Calculated properties

* BaAu4In6 [No. 187], neutral Au vacancy defect (Vac_Au) (8-fold site), 33-atom supercell: r2SCAN density of states within about 0.4 eV of the Fermi level 0.357 states/eV per atom
* MgO2 [Pa-3], P substituting for Mg, 1 in 8: PET-OMat-S (machine-learned potential) substitution energy 4.80 eV
* CsTlK2S2 [No. 31]: PBEsol volume 31.6 Å³ per atom
* MoPt3Cu2 [No. 123], (101) surface, d_slab = 8.0 Å: r2SCAN calculated band gap 0.00 eV
* Zr2SSeTe2 [No. 6], two-dimensional structure, 2 monolayers: HSE06+D3(BJ) (remark: doubtful) calculated band gap 0.33 eV
* Pd4Cu5 [Immm]: MEAM (force field) volume 12.7 Å³ per atom
* LaCu2SnSb [No. 67], Pd substitutional on Cu (Pd_Cu) (5-fold site), 1 of 12 replaced: MACE-MPA-0 (machine-learned potential) substitution energy -1.01 eV
* WMoGeSi3 [Cmcm], (010) surface, 4.0 Å film: HISS work function 4.66 eV
* Sr5Nb2V2O15 [No. 156]: HSE06 (remark: doubtful: the cell and its end members may not have kept one structure) energy of mixing from Sr5Nb4O15 and Sr5V4O15 in the P-3m1 structure 8.998 meV/atom
* ScInSe2 [No. 166], (11-20) surface, d_slab = 9.6 Å: HSE06 calculated smallest direct gap 1.350 eV
* La2Pd2Ge [No. 127], (100) surface, d_slab = 11.3 Å: r2SCAN (remark: doubtful) density of states within about 0.2 eV of the Fermi level 0.512 states/eV per atom
* TlBi2Cl7 [No. 2], neutral Cl vacancy defect (Vac_Cl) (site 5 of 7), 40-atom supercell: PBEsol net spin moment of the cell 1 μB, largest spin moment on one atom 0.298 μB
* SnSi3CGe3 [No. 25]: r2SCAN formation energy 0.26 eV per atom
* CaCu5-type YbNi5: PBEsol (remark: doubtful) density of states within about 0.4 eV of the Fermi level 2.794 states/eV per atom
* LaBrI2 [Cmcm], sheet, 2 layers: HSE06+D3 calculated band gap 3.46 eV
* Ni4AuAgIn6 [No. 10], neutral Au-on-In antisite defect (Au_In) (next to 1 Ag, 1 Au, 3 In and 4 Ni), 36-atom supercell: r2SCAN+rVV10 density of states within about 0.4 eV of the Fermi level 0.459 states/eV per atom
* MnRh2Al [Fm-3m], (110) surface, 6.3 Å film: LDA (remark: doubtful) spin polarisation near the Fermi level 36.18 %
* Zr4Co7Ge3Si3 [R3m], neutral Co vacancy (12-fold site), 34-atom cell, from the pure elements: LDA (remark: doubtful: it includes the strain energy of another functional's geometry) formation energy 2.12 eV
* La8P3NS3 [No. 166]: r2SCAN formation energy -1.91 eV per atom
* La8Zn, (110)-oriented film, ~8 Å thick ({100} of the parent cubic lattice): r2SCAN density of states within about 0.2 eV of the Fermi level 1.363 states/eV per atom
* Pt4Zn3Ga [No. 69]: HSE06 calculated band gap 0.00 eV
* Ti2Co [Fd-3m], Nb substituting for Ti (6-fold site), 1 in 16: OFR2 (remark: doubtful: it includes the strain energy of another functional's geometry) substitution energy 0.50 eV
* SnGe5Si8 [No. 160], neutral interstitial Ge (Ge_i), relative to the pure elements, supercell of 42 atoms: vdW-DF2 (remark: doubtful: it includes the strain energy of another functional's geometry) formation energy 3.44 eV
* In2GaAs3 [No. 6], neutral In-on-Ga antisite defect (In_Ga) (site 1 of 2), relative to the pure elements, supercell of 24 atoms: HSE06 (remark: doubtful: it includes the strain energy of another functional's geometry) formation energy 0.19 eV